Computed values

r2SCAN gives double perovskite Eu2HoO6Ta (remark: 4f levels left out) a formation energy E_f calculated with spin–orbit coupling (SOC) of -3.461 eV atom⁻¹.
r2SCAN+rVV10 gives NpRb3S8Tm3 (R-3m) (remark: 4f levels left out) a formation energy E_f calculated with spin–orbit coupling (SOC) of -2.109 eV atom⁻¹.
r2SCAN gives N2NdPaSe (I4mm) (remark: 4f levels left out) a formation energy E_f calculated with spin–orbit coupling (SOC) of -2.010 eV atom⁻¹.
r2SCAN predicts that ErO10Pa4 (I4/m) has a formation energy E_f calculated with spin–orbit coupling (SOC) of -3.946 eV atom⁻¹ and a Fermi-level DOS including spin-orbit effects of 0.62 per eV per atom.
r2SCAN gives Li2NpO6Pm (R-3) (remark: 4f levels left out) a formation energy E_f calculated with spin–orbit coupling (SOC) of -2.878 eV atom⁻¹.
r2SCAN predicts that Ca3N6PuSm2 (C2/m) has a formation energy E_f calculated with spin–orbit coupling (SOC) of -1.449 eV atom⁻¹.